DFT results

a bilayer of PtSSe (Se-Pt-S from the bottom) on GaS in AbbA BcA stacking, sites lettered from the bottom, anions in capitals, strained to a common lattice by HSE06-D3(BJ) on r2SCAN+rVV10 geometries (remark: not checked against measurements) -> electrostatic potential jump from the vacuum below to the vacuum above -881.9 mV
a bilayer of PtSSe (Se-Pt-S from the bottom) on SnS2 in AbC AbC stacking, sites lettered from the bottom, anions in capitals, strained to a common lattice by optB86b-vdW (remark: not checked against measurements) -> electrostatic potential jump from the vacuum below to the vacuum above -739.4 mV, interlayer shear mode (SM) frequency for rigid layers 19.5 cm⁻¹, rigid-layer compressional mode frequency 27.1 cm⁻¹
parallel-stacked CdCl2 (top)/ZrSe2 (bottom) bilayer in the AbC BcA configuration, stacking listed bottom to top, anions in uppercase, layers strained to a common in-plane lattice constant by optB86b-vdW (remark: not checked against measurements) -> electrostatic potential jump from the vacuum below to the vacuum above 24.9 mV, interlayer shear mode (SM) frequency for rigid layers 13.0 cm⁻¹, rigid-layer compressional mode frequency 31.3 cm⁻¹
bilayer of H-MoSTe (Te-Mo-S from the bottom) on MoSe2 in AbA AbA stacking, stacking listed bottom to top, anions in uppercase, layers strained to a common in-plane lattice constant by HSE06-D3(BJ) on r2SCAN+rVV10 geometries (remark: not checked against measurements) -> electrostatic potential jump from the vacuum below to the vacuum above -1532.0 mV
SnSSe/ZrSe2 van der Waals bilayer in AbC CbA stacking, upper SnSSe layer with S facing ZrSe2, Se facing vacuum and Sn in between, stacking listed bottom to top, anions in uppercase, layers strained to a common in-plane lattice constant by rev-vdW-DF2 (remark: not checked against measurements; rough, as the gap is nearly or fully closed) -> electrostatic potential jump from the vacuum below to the vacuum above 340.4 mV